When the band of the O-H stretch of weakly hydrogen-bonded OH bonded to Si (the higher in wavenumber of 2 such; 2 modes per cell) at the reacting site before the step O-H* + Mo(NtBu)2(NMe2)2 → O-Mo(NtBu)2(NMe2)* + HNMe2 on SiO2(101) (α-cristobalite, 4.9 single silanols/nm²) (1.6 nm² surface cell) is calculated with r²SCAN+rVV10 (remark: such values missed their lab check in r2SCAN+rVV10), the intensity-weighted average harmonic wavenumber is 3773 1/cm and the harmonic vibrational frequency upon H-to-D isotopic substitution is 2748 1/cm.